Calculated properties

wurtzite GaN alloyed with Mg and Si at 16.7% and 16.7% of the cation sites, respectively, biaxially strained (-2%) (0001) film, single Ga₃₂Mg₈Si₈N₄₈ SQS, coherent polarization reversal through the layered hexagonal phase | r²SCAN+rVV10 (remark: this method missed its lab check; real films switch at far lower fields) | homogeneous-switching coercive field from the path's steepest slope, forward 52.1 MV/cm | ideal coercive field from the steepest point of the switching energy profile, backward 52.5 MV/cm